wurtzite Al0.75Sc0.25N with Be on 8.33% of the cation sites and O on 8.33% of the anion sites, stress-free, one quasi-random Al32Sc12Be4N44O4 cell, uniform polarization reversal through the layered hexagonal structure by r²SCAN+rVV10 -> volume per cation at the transition state 20.92 Å³, c/a (TS) 1.288, calculated bandgap (at the transition state) 2.34 eV
β-Si3N4(0001) with NH2 and NH coverages of 6.0 and 6.0 nm⁻², etch step (*N)SiF3 + Cl2(g) → *NCl + SiClF3(g) (Cl2 breaking the last Si-N back bond; once the site has reacted with 2 HF; the site also has a dative bond), 1.50 nm² surface cell by r²SCAN+rVV10 (remark: the reference surface relaxed to a lower form) -> slab HOMO energy vs. vacuum before the reaction step -4.98 eV, vacuum-referenced lowest unoccupied eigenvalue of the slab prior to the step -0.92 eV
NbAs (I41md), free-standing 1.73 nm thick (100) film, 10 atomic layers by RPBE on rescaled r²SCAN geometries (remark: functionals differ widely on its moments) -> maximum magnetic moment per atomic site 0.33 Bohr magnetons, lowest signed atom-resolved magnetic moment (positive along the largest moment) -0.06 Bohr magnetons, signed sum of atomic magnetic moments in the 40-atom cell 0.66 Bohr magnetons
reaction Mo((CH3)3CN)2Cl2(g) + 1/2 Si2H6(g) → Mo(s) + 2 CH3C(CH2)CH3(g) + SiCl2(g) + 5/2 H2(g) + N2(g) by RPBE//rev-vdW-DF2 (remark: this method missed its lab check, putting depositions too far uphill) -> electronic energy change of the reaction, ΔE 1.98 eV, Gibbs free energy of reaction at 200 °C and 1 bar partial pressure of each gas -1.94 eV, Gibbs free energy of reaction at 300 °C and 1 bar partial pressure of each gas -2.65 eV, Gibbs free energy of reaction at 400 °C and 1 bar partial pressure of each gas -3.36 eV
cubic CaO (burnt lime) (Fm-3m), under [110] uniaxial tensile stress by r2SCAN -> d(Ca–O) of the most stretched bond at tensile strain ε = 0% 2.396 Å, d(Ca–O) of the most stretched bond at tensile strain ε = 1% 2.405 Å, d(Ca–O) of the most stretched bond at tensile strain ε = 2.5% 2.420 Å, d(Ca–O) of the most stretched bond at tensile strain ε = 5% 2.445 Å, d(Ca–O) of the most stretched bond at tensile strain ε = 7.5% 2.473 Å, d(Ca–O) of the most stretched bond at tensile strain ε = 10% 2.502 Å
bixbyite diindium trioxide, Al–N complex (Al(In)–N(O)), charge 0, spin 1/2, on the In site with 6 O at a mean 2.18 Å, about C1 symmetry, nucleus: In with 5 O at 2.11 to 2.22 Å and 1 N at 2.47 Å, 2.47 Å from the atom with the most spin by DD-PBE0 on HSE06 geometries (remark: the isotropic part lacks core polarization) -> A_iso(¹¹⁵In) -173 MHz, axial hyperfine parameter b for indium-115 (with A∥ = a + 2b) 17.9 MHz
zinc-blende SiGe, Si-site Cr (Cr(Si)), an ordered alloy, charge -1, spin 3/2, about C3v symmetry, nucleus: Ge with 3 Si at 2.37 to 2.40 Å and 1 Cr at 2.46 Å, 2.46 Å from the atom with the most spin, mean of 3 alike by PBEsol on HSE06 geometries (remark: may be spin-contaminated) -> local spin population from Voronoi analysis -0.065 electrons
amorphous In-Ga-Zn oxide (In:Ga:Zn = 3:2:1), Ga atom (neighbours O at 1.87, 1.89, 1.92, 1.94 and 2.02 Å; nearest metal Ga at 3.05 Å; 2.59 Å from the defect) at interstitial H (charge +1; as a hydroxyl; nearest metals Ga at 2.4 Å, Ga at 2.6 Å, Ga at 2.6 Å, In at 2.6 Å and In at 2.9 Å) by LAK ΔSCF on r²SCAN geometries (remark: not checked against measurements; a learned potential made the glass; without the cell's charged background, about 0.2 eV higher per unit of positive charge) -> EB(Ga 2p) − ⟨EB(Ga 2p, defect-free film)⟩ 0.38 eV
hydroxyl-terminated bixbyite Y2O3(111) with 3.1 bridging OH groups per square nanometer, surface Y atom (bonded to 5 O, and to O of the adsorbate; 1.5 Å below the adsorbate-free surface's top heavy atom; one of 2 alike) beside reacted hexafluoroacetylacetone (enol) (split into C5HF6O2 (on Y) and H (on O)), coverage 0.52 × 10¹⁴ cm⁻² by r²SCAN on r²SCAN+rVV10 geometries (remark: other products may be lower) -> Bader charge on Y in the ground state 2.23 e, final-state partial charge on Y from Bader analysis, including the charge of the core hole 2.55 e, max–min spread in initial-state Y 3d5/2 chemical shifts among like atoms 0.28 eV
InGaZnO4 (P2/m), W on In's site next to Zn on Ga's site, with its cations ordered, on the In site with 6 O neighbours at a mean 2.19 Å, net spin 0 μB at charge +2 and 1 μB at charge +1 by HSE06 + one-dimensional multiphonon theory (remark: such values missed their lab check badly, and real capture can be far faster) -> electron capture cross section by direct multiphonon emission at 300 K for the defect in charge state +2 2.4e-14 cm², electron capture cross section by direct multiphonon emission at 150 K for the defect in charge state +2 8.4e-15 cm², electron capture cross section by direct multiphonon emission at 450 K for the defect in charge state +2 3.3e-14 cm², direct multiphonon electron capture coefficient at 300 K for the defect in charge state +2 5.6e-07 cm³/s, Eσ for electron capture near 300 K, initial charge state q = +2 0.03 eV
rutile tin(IV) oxide (P42/mnm), Sn-site In (In(Sn)), charge +1, spin 1, about C2v symmetry, nucleus: Sn with 6 O at 2.04 to 2.07 Å, 4.76 Å from the atom with the most spin, mean of 2 alike by HSE06 (remark: the isotropic part lacks core polarization) -> isotropic component of the tin-119 hyperfine tensor 5.31 MHz, anisotropic ¹¹⁹Sn hyperfine coupling constant b (A∥ = a + 2b) 0.13 MHz
reaction Ru(dmpd)2* + O* → Ru(dmpd)* + CH3C(CH2)CHC(CH3)CH2O* on Ru(0001), dmpd: 2,4-dimethylpentadienyl by r²SCAN+rVV10//rev-vdW-DF2 (remark: the same calculation in rev-vdW-DF2 missed its lab check; the path may rise further; only an estimate, as no saddle converged) -> activation barrier with respect to the separately adsorbed reactants 0.20 eV
elementary step MoOI3* + * → MoI3* + O* on Mo5Si3(110) with Si termination by RPBE//rev-vdW-DF2 (remark: this method puts whole depositions too far uphill) -> energy of reaction with all species adsorbed separately -1.26 eV
the reaction SiH3Cl* → SiH2Cl* + H* on Si-terminated TaSi2(10-12) precovered with 7.9 Br per nm², 1.53 nm² cell by RPBE//rev-vdW-DF2 (remark: not checked against measurements; the surface itself rearranges; an adsorbed state may be short-lived; the layer rearranges into a higher form than its reference, and a lower one may exist; the layer has a lower arrangement that the search missed; may include a further rebuilding of the surface) -> energy of reaction with all species adsorbed separately 0.94 eV
α-cristobalite SiO2(101) with 4.9 single silanols per nm², band of the O-H stretch of hydrogen-bonded OH bonded to Si (one mode per cell) at the reacting site after the step O-H* + HfCl4 → O-HfCl3* + HCl, 1.6 nm² cell by r²SCAN+rVV10 (remark: such values missed their lab check in r2SCAN+rVV10; the product may have lower forms) -> harm. freq. 3634 1/cm, harmonic wavenumber ν̃ of the deuterated analogue (D instead of H) 2647 1/cm
non-crystalline In-Zn oxide of metal composition In:Zn = 5:1, In atom (bonded to 5 O; 3.79 Å from the defect) at an O vacancy holding one H (charge -1; as H on metal; the missing O was bonded to 4 In; nearest metals In at 2.0 Å, In at 2.2 Å, In at 2.3 Å, In at 2.4 Å and Zn at 3.3 Å) by r2SCAN (remark: not checked against measurements; a learned potential made the glass; it may ionize in a larger cell; metals trap two of the electrons, and in HSE06 such forms are almost never as stable as charge +1; without the cell's charged background, about 0.2 eV higher per unit of positive charge; with the core hole its sign may differ) -> initial-state indium 1s core-electron binding energy minus its mean value in the film without defects -0.10 eV, defect-induced initial-state shift in the In 1s binding energy of the same atom 0.05 eV
otherwise clean Ge(001)-2×1, reaction NH2* → NH* + H* (decomposition of an adsorbed fragment; the group's H moves to a surface Ge atom that is two bonds from its site, and its N atom bonds to a surface Ge atom that is bonded to its site) at neighbouring atoms of two dimers in one row (Ge-NH2 and Ge-H), 2.56 nm² cell by HSE06-D3(BJ)//r²SCAN+rVV10 (remark: not checked against measurements; a state with two lone dangling bonds may have a lower, spin-polarized form; its electronic state is in doubt) -> reaction energy (ΔE_rxn) 0.96 eV
cubic CoSi2 (cobalt disilicide) (Fm-3m), random distribution of Ir on the Co sublattice, 2.9 defects per 100 lattice sites, i.e. 9% of the Co sublattice, static lattice, directionally averaged by LDA + Kubo-Greenwood on PBEsol geometries (remark: the extrapolation to zero broadening is over 20% unsure) -> electrical resistivity in the T → 0 limit 6.9 μΩ cm, concentration-normalised residual resistivity of the defects 2.4 μΩ cm per % of sites
AuAl2 (Fm-3m), dissolved Re, rich limits set by the pure elements or spontaneous vacancies, ignoring other compounds by RPBE on r²SCAN geometries (remark: the same calculation in r2SCAN missed its lab check; a moment differs between the k-meshes; this route is in doubt) -> activation energy for Al-vacancy-mediated diffusion at equilibrium under Au-rich conditions, referenced to the most stable site 2.37 eV, equilibrium activation energy for diffusion by the Al vacancy mechanism, relative to its most stable site (Al-rich limit) 4.88 eV
Ga-doped wurtzite ZnO with Ga on 12.5% of cation sites and charge-compensating vacancies on 6.25% of cation sites, fully relaxed, one Zn39Ga6O48 SQS, uniform switching through the layered hexagonal (P6_3/mmc) structure by r²SCAN+rVV10 (remark: this method missed its lab check; real films switch at far lower fields) -> intrinsic coercive field from the maximum slope of the switching path, forward 12.3 MV/cm, backward intrinsic coercive field (maximum-slope estimate from the switching path) 10.5 MV/cm
the reaction MoP(PF3)2* → Mo(PF3)2* + P* on Mo/N-terminated β-Mo2N(001) by harmonic transition-state theory on r²SCAN+rVV10//rev-vdW-DF2 (remark: the same calculation in rev-vdW-DF2 missed its lab check on barriers; the saddle has no imaginary mode on a rigid slab) -> decadic logarithm of the forward rate coefficient in s⁻¹ at 200 °C 12.5, decadic logarithm of the forward rate coefficient in s⁻¹ at 300 °C 12.6, decadic logarithm of the forward rate coefficient in s⁻¹ at 400 °C 12.6, base-10 logarithm of the per-site reverse rate constant in s⁻¹ at 300 °C and unit coverages 9.9
dissociation of adsorbed HCOOH into adsorbed HCO and OH on Ir(111) with 1.9 cyclopentadienyl (Cp) per nm² already adsorbed, surface cell area 1.61 nm² by RPBE//rev-vdW-DF2 (remark: the layer has a lower arrangement that the search missed) -> Ea,rev (from separately adsorbed products) 0.32 eV
surface reaction AlCl3(a) → AlCl2(a) + Cl(a) on the Al termination of Al3Ta(110) in the presence of 17.2 preadsorbed Al atoms per nm², surface cell area 1.4 nm² by rev-vdW-DF2 (remark: this method missed its lab check on clean surfaces' barriers; the saddle has no imaginary mode on a rigid slab) -> forward activation barrier from the adsorbed reactant 0.22 eV, transition-state energy referenced to the vapor-phase reactant -0.99 eV, transition-state destabilization relative to the clean surface, both energies referenced to the gas (positive = less stable) 0.79 eV
tetragonal ZrSiO4 (zirconium(IV) silicate) (I41/amd), O monovacancy (V(O)), charge +1, spin 1/2, about Cs symmetry, nucleus: O with 1 Si at 1.66 Å and 2 Zr at 2.16 to 2.27 Å, 3.92 Å from the atom with the most spin by r²SCAN on HSE06 geometries (remark: this charge is never the stable one; in a test radical the isotropic part was over 25% off the all-electron value) -> isotropic ¹⁷O hyperfine constant A_iso -7.57 MHz, ¹⁷O dipolar hyperfine coupling T (A∥ = a_iso + 2T) -1.62 MHz